Calculated properties

With r2SCAN, we obtain for Gd$_3$NbO$_7$ in C222$_1$, No. 20 a bandgap pressure coefficient α$_P$ of -3.1 meV/GPa, a computed hydrostatic deformation potential of the gap (dE_g/dlnV) of 0.42 eV, a volume scaling exponent of the magnetic moment of 0.03 and an inverse volume compressibility of 136 GPa.
Calculations on NpBi2CeO8 in P-1 with r2SCAN yield a hole effective mass at 7° from the b axis of 1.5 m0, a valence-band hole effective mass at an angle of 23° to the reciprocal axis a* of 3.0 m0 and a m$_h$* at 5° from [101] of 7.0 m0.
Calculations on Cr$_2$Al$_3$ in P4$_1$32, No. 213 with r2SCAN yield a maximum integrated spin magnetization within an atomic sphere of 2.45 μ_B, a mean spin-splitting energy over the uppermost 1 eV of the occupied bands of 0.027 eV, an average spin splitting in the lowest 1 eV of unoccupied states of 0.033 eV, a maximum current spin polarization of 0.0 % and a total energy of the lowest non-AM ordering minus that of the lowest AM ordering of 106 meV per magnetic atom.
With r2SCAN, we obtain for La$_4$Zn$_3$Al in R$\bar{3}$m, No. 166 a net spin moment of 0.00 μB per atom.
Calculations on Sr$_2$CaAu$_6$ in P6/mmm, No. 191 with r2SCAN yield an incompressibility of 61 GPa.
Calculations on LaAu$_4$As in F$\bar{4}$3m, No. 216 with r2SCAN yield a mean La Bader volume of 20.4 Å^3, a mean Au Bader volume of 20.1 Å^3 and a mean As Bader volume of 24.3 Å^3.
Calculations on Ca$_5$Bi$_6$O$_8$Cl$_{12}$ in Immm, No. 71 with r2SCAN yield a mean Ca Bader volume of 13.0 Å^3, a mean Bi Bader volume of 19.7 Å^3, a mean O Bader volume of 12.7 Å^3 and a mean Cl Bader volume of 31.9 Å^3.
With r2SCAN, we obtain for YCoGe$_2$ in Cmcm, No. 63 a stiffness matrix element C$_{11}$ of 173 GPa, a stiffness matrix element C$_{12}$ of 75.9 GPa, a stiffness matrix element C$_{13}$ of 63.2 GPa, a stiffness matrix element C$_{22}$ of 193 GPa, a stiffness matrix element C$_{23}$ of 104 GPa and a stiffness matrix element C$_{33}$ of 188 GPa.
Calculations on Sr$_2$ScPd$_7$P$_3$ in I$\bar{4}$m2, No. 119 with r2SCAN yield a V$_{zz}$ at the Sr nucleus of 2.62 ×10²¹ V/m², a Sr quadrupolar asymmetry parameter η$_Q$ of 0.16, a Sr quadrupolar coupling constant C$_Q$ (absolute value) of 19.3 MHz, a highest-frequency Sr NQR line of 3.21 MHz, a V$_{zz}$ at the Sc nucleus of 0.58 ×10²¹ V/m² and a Sc quadrupolar asymmetry parameter η$_Q$ of 0.00.
Calculations on potassium hexafluorohafnate in C2/c, No. 15 with r2SCAN yield a bandgap pressure coefficient α$_P$ of 12.4 meV/GPa, a computed hydrostatic deformation potential of the gap (dE_g/dlnV) of -0.59 eV, a computed change in the smallest direct energy gap per unit volumetric strain of -0.46 eV and an inverse volume compressibility of 47.4 GPa.
With HSE06, we obtain for Sm$_2$Zn(SO$_4$)$_2$(TeO$_3$)$_2$ in P$\bar{1}$, No. 2 (remark: 4f levels left out) a computed E$_g$^dir of 5.96 eV, a computed band gap with SOC of 5.80 eV and a computed direct gap E$_g$,dir with spin-orbit coupling included of 5.92 eV.
With r²SCAN+rVV10, we obtain for SnSr2SbS5 in Cmc2_1 an average Sr Bader charge of 1.57 e, an average Sn Bader charge of 1.31 e, an average Sb Bader charge of 1.13 e and an average S Bader charge of -1.12 e.
With r²SCAN+rVV10 shifted to the HSE06 gap, we obtain for C$_9$H$_{11}$NO$_6$S in P$\bar{1}$, No. 2 a direct optical absorption onset E$_{onset}$ at 1 μm⁻¹ of 3.16 eV, a computed absorption onset energy minus bandgap of 0.09 eV, a direct optical absorption onset E$_{onset}$ at 10 μm⁻¹ of 3.33 eV, a direct-transition absorption coefficient α(589 nm) of 0.00 per μm and an ideal solar conversion efficiency of a 0.5 micron thick PV cell without phonon-assisted absorption of 2.6 %.
With r2SCAN, we obtain for Sc2TeSe in R-3m (remark: metallic, and in good metals electrons carry most of the heat) a κ$_{el}$ at 300 K from the Wiedemann–Franz relation of 10 W/mK, a ratio of bulk modulus to shear modulus of 2.08, a speed of longitudinal sound waves of 4.82 km s⁻¹, a shear sound velocity of 2.61 km s⁻¹, a v$_m$ of 2.91 km s⁻¹, a Θ$_D$ of 306 K and a κ$_{min}$ of 0.69 W/mK.
With r²SCAN+rVV10, we obtain for Ga$_2$TeSe$_2$ in Cc, No. 9 a number of 4s electrons per gallium atom in filled states of 1.1, a centre of gravity of the occupied Ga 4s states with respect to the top of the valence band of -7.17 eV, a number of 4p electrons per gallium atom in filled states of 1.8, a number of 5s electrons per tellurium atom in filled states of 1.7, a centre of gravity of the occupied Te 5s states with respect to the top of the valence band of -10.92 eV and a number of 5p electrons per tellurium atom in filled states of 4.2.
With r²SCAN+rVV10 shifted to the HSE06 gap, we obtain for C$_7$H$_9$N in Fdd2, No. 43 a refractive index in the long-wavelength limit of 1.69, a high-frequency dielectric constant of 2.87, a n at 589 nm of 1.73, a birefringence Δn at long wavelengths of 0.265, an optical anisotropy Δn (589 nm) of 0.296 and an Abbe no. of 28.